DFT results

compound	functional	remark	static dielectric constant
amorphous aluminum boron oxynitride (Al0.77B0.23O1.091N0.273)	r2SCAN	a learned potential made the glass	7.90
a-S0.4As0.23Te0.23Ge0.14	r2SCAN	a learned potential made the glass	10.6
amorphous tin zinc oxide (Sn0.79Zn0.21O1.79)	r2SCAN	a learned potential made the glass	13.7
a-Hf0.38Zr0.29La0.21Al0.12Ox	r2SCAN	a learned potential made the glass	20.9
amorphous silicon titanium oxide (Ti/(Si+Ti) = 0.19)	r2SCAN	a learned potential made the glass	5.09
a-Hf-Zr-O (cation ratio Hf:Zr = 66:34)	r2SCAN	a learned potential made the glass	21.1
amorphous Hf62Al38 oxynitride with 19% N	r2SCAN	a learned potential made the glass	16.6
a-Se0.67Si0.19Ge0.14	r2SCAN	a learned potential made the glass	7.25